1. pentatitanium trisilicide in P6₃/mcm, In incorporated on the Ti sublattice (In(Ti)), lowest-energy inequivalent site: RPBE on r2SCAN geometries (remark: not checked against measurements) solution energy of In relative to bulk In and bulk Ti 1.93 eV
2. bare Mo(110), band of the symmetric Mo-N stretch of N bonded to two C and two Mo (mixed with the motion of the slab's own bonds; one mode per cell) at the reacting site before the step NMe2* → NMe* + CH3* (earlier: NMe2 is adsorbed alone), 1.1 nm² cell: rev-vdW-DF2 (remark: such values missed their lab check in r2SCAN+rVV10) harmonic frequency 313 cm⁻¹
3. diamond-cubic germanium, substitutional Cd dopant (Cd(Ge)), at the measured lattice, charge 0, spin 1, about C3v symmetry, nucleus: Ge with 3 Ge at 2.43 Å and 1 Cd at 2.51 Å, 4.17 Å from the atom with the most spin: r2SCAN on HSE06 geometries (remark: probably depends on the cell's size; sensitive to the k-mesh) ∫(ρ↑ − ρ↓) dV over the atom's Voronoi cell 0.007 electrons
4. amorphous In-Ga-Zn oxide (In:Ga:Zn = 1:1:2), Zn atom (neighbours O at 1.97, 1.99 and 2.00 Å; H at 1.58 Å; nearest metal Zn at 2.91 Å; 1.58 Å from the defect) at an O vacancy holding one H (charge -1; as H on metal; the missing O was bonded to 1 In, 1 Ga and 2 Zn; nearest metals In at 1.7 Å, Zn at 2.1 Å, Zn at 2.2 Å, Ga at 2.6 Å and Ga at 3.5 Å): r2SCAN (remark: such values missed their lab check; a learned potential made the glass; metals trap two of the electrons, and in HSE06 such forms are almost never as stable as charge +1) C_Q (e²qQ/h) of ⁶⁷Zn -18.6 MHz, asymmetry ηQ of the quadrupole coupling tensor 0.24
5. H transfer from adsorbed Si₃H₈ to the surface, leaving adsorbed SiH₃SiHSiH₃, on Si-terminated C54-TiSi₂(111) already bearing 3.7 N(CH₃)₂ per square nanometer, surface cell area 1.36 nm²: r2SCAN+rVV10//rev-vdW-DF2 (remark: the same calculation in rev-vdW-DF2 missed its lab check on clean surfaces' barriers; an adsorbed state may be short-lived; it may split as it lands; the layer rearranges into a higher form than its reference, and a lower one may exist) reaction barrier measured from the adsorbed reactant 0.54 eV
6. w-aluminum nitride, P incorporated on the N sublattice (P(N)), charge +4, atom: N with 1 P at 1.76 Å and 3 Al at 1.87 to 1.98 Å, 1.8 Å from the defect: r2SCAN ΔSCF (remark: such values missed their lab check; metastable, as the same atoms form a lower defect; an unsure alignment) ΔBE(N 1s) vs. defect-free bulk 3.15 eV, N 1s BE shift due to initial-state effects, relative to the perfect lattice 3.42 eV
7. a-Si₃N₄ whose surface holds 4.3 F and 4.3 NH per nm², surface N atom (bonded to H and 2 Si, and to Hf of the adsorbate; 0.8 Å below the adsorbate-free surface's top heavy atom) beside intact adsorbed HfCl4, at a coverage of 0.86/nm²: r2SCAN ΔSCF on r2SCAN+rVV10 geometries (remark: its lab check passed, but had no case like this; one small patch, and a learned potential made the glass; the surface is metastable, as it has a lower form) EB(N 1s) (adsorbate-free surface E_vac = 0, calibrated to one experimental line) 403.45 eV, nitrogen 1s core-electron binding energy shift (ΔCEBE) from the same level in the substrate 0.64 eV, initial-state component of the N 1s binding energy shift with respect to the substrate line 0.52 eV, N 1s core-level shift from the substrate line (final-state part only) 0.12 eV
8. baddeleyite-type hafnium oxide, O–W complex (Oᵢ–W(Hf)), charge -1, spin 1/2, about C1 symmetry, nucleus: Hf with 7 O at 2.03 to 2.32 Å, 3.4 Å from the atom with the most spin, mean of 2 alike: DD-PBE0 on HSE06 geometries ∫(ρ↑ − ρ↓) dV over the atom's Voronoi cell 0.002 electrons
9. zirconium disilicide in Cmcm, P interstitial defect (Pᵢ), another low-energy site, P kicks out an Si and takes its site, P next to 3 Si and 4 Zr, host Si displaced off lattice sites, 0.36 Å from the nearest ideal Si site: r2SCAN QTAIM atomic charge q(P) -1.32 e, Bader atomic volume of phosphorus 19.1 Å3
10. nickel disilicide in Fm3̄m, Ge incorporated on the Ni sublattice (Ge(Ni)): PBEsol on r2SCAN geometries (remark: not checked against measurements) solution energy of Ge relative to bulk Ge and bulk Ni 3.86 eV
11. Al₄Sb₃As in P4̄3m, Ni incorporated on the Al sublattice (Ni(Al)), ordered alloy, under the most favorable growth conditions for the defect, Δμ_Ni = -0.86 eV and Δμ_Al = -0.48 eV relative to the elemental phases: r2SCAN+rVV10 with HSE06 band edges (remark: not converged with the cell's size; not checked against measurements) defect formation energy ΔHD,q (q = +1, EF = EV) 2.47 eV
12. a-Al₂O₃ with Pt(111) top and bottom electrodes, O atom (bonded to 3 Al at 1.81 to 1.84 Å; 4.4 Å into the amorphous Al2O3 from the electrode's outer plane) in a stack: LAK ΔSCF on r2SCAN geometries (remark: atoms' shifts narrowly missed their lab check; one small model of the interface; the shift's zero is unsure by a few tenths of an eV) ΔBE(O 1s) vs. the mean in amorphous Al₂O₃ at 3–5.5 Å from the metal 0.44 eV
13. bixbyite yttrium oxide, vacancy–Zr complex (V(Y)–Zr(Y)), charge -1, spin 1/2, on the Y site with 6 O at a mean 2.28 Å and the Y site with 6 O at a mean 2.28 Å, about C1 symmetry, nucleus: O with 4 Y at 2.26 to 2.32 Å, 2.79 Å from the atom with the most spin: PBEsol on HSE06 geometries (remark: this charge is never the stable one) isotropic hyperfine interaction with the oxygen-17 nucleus -4.85 MHz, ¹⁷O dipolar hyperfine coupling T (A∥ = a_iso + 2T) -11.8 MHz, electric quadrupole interaction constant eQV_zz/h of O-17 -1.61 MHz, ∫(ρ↑ − ρ↓) dV over the atom's Voronoi cell 0.077 electrons
14. gas-phase conversion of Ga(C₂H₅)₂(CH₃O) to Ga(C₂H₅)(CH₃O)₂ via protonolysis by CH₃OH with release of C₂H₆: r2SCAN-D4//ωB97X-D3(BJ) ΔH of reaction at 298 K -83.3 kJ mol⁻¹
15. amorphous Ga-Zn oxide (Ga:Zn = 2:1), O atom (neighbours Ga at 1.89 Å (which has 4 O), Ga at 1.95 Å (5 O), Zn at 2.08 Å (4 O), Ga at 2.09 Å (4 O); 3.67 Å from the defect) at an O vacancy holding two H (charge 0; as two H on metals; the missing O was bonded to 2 Ga and 2 Zn; nearest metals Zn at 1.7 Å, Ga at 2.0 Å, Ga at 2.2 Å, Zn at 2.4 Å and Zn at 3.5 Å): LAK on r2SCAN geometries (remark: such values missed their lab check; a learned potential made the glass) ¹⁷O QCC (C_Q) 2.55 MHz, asymmetry ηQ of the quadrupole coupling tensor 0.75
16. alpha-alumina in R3̄c, Ge–Cl complex (Ge(Al)–Cl(O)), q = -2: r2SCAN (remark: such values missed their lab check, which had only other elements) initial-state Al 2p BE shift vs. pristine bulk (one atom, 2.4 Å from defect center) -0.66 eV, initial-state Al 2p BE shift vs. pristine bulk (one atom, 2.6 Å from defect center) -0.95 eV, initial-state Al 2p BE shift vs. pristine bulk (one atom, 3.2 Å from defect center) -0.52 eV, initial-state Al 2p BE shift vs. pristine bulk (one atom, 3.6 Å from defect center) -1.01 eV